Simulation summary

## Y4RhZn2Al intermetallic [R-3m]
r2SCAN results
ε_2^inter(0.5 eV): 68
ε_2^inter(0.75 eV): 43
ε_2^inter(1 eV): 27
ε_2^inter(1.25 eV): 18
ε_2^inter(1.5 eV): 18
ε_2^inter(2 eV): 15

## calcium rhodium indium germanide (Ca2Rh5InGe2) [P4/mbm]
r2SCAN results
ε_2^inter(3 eV): 9.1
ε_2^inter(5 eV): 8.1

## Ti2Fe3Al intermetallic [P63/mmc]
r2SCAN results
ε_2^inter(0.5 eV): 65
ε_2^inter(0.75 eV): 48
ε_2^inter(1 eV): 41
ε_2^inter(1.25 eV): 39
ε_2^inter(1.5 eV): 33
ε_2^inter(2 eV): 24

## Hf2RhAu6 [C2/m]
r2SCAN results
ε_2^inter(0.5 eV): 40
ε_2^inter(0.75 eV): 31
ε_2^inter(1 eV): 26
ε_2^inter(1.25 eV): 24
ε_2^inter(1.5 eV): 22
ε_2^inter(2 eV): 22